Calculated properties

bare Ag(111), surface Ag atom (bonded to 9 Ag, and to Cl of the adsorbate; level with the adsorbate-free surface's top heavy atom; one of 7 alike) beside the adsorbed product of the step MoCl5 → MoCl4* + Cl*, coverage 0.87 per nm² / r2SCAN+rVV10 (remark: may be in another magnetic state; the product may have lower forms) / smallest bond length d(Ag–Ag): 2.82 angstrom / max. Ag-Ag bond distance: 3.02 angstrom / Ag(surface)-Cl(adsorbate) bond distance: 2.60 angstrom